Computed values

hexagonal trisilicon tetranitride (P6₃/m), cleavage fracture on (112̄1) planes, β-Si₃N₄-type structure, cleaved across a 0.52 Å interplanar gap, Si-terminated on both faces by DFT (r2SCAN) -> broken-bond density 12.7 per nm², constrained (uniaxial-strain) modulus M normal to the plane 443 GPa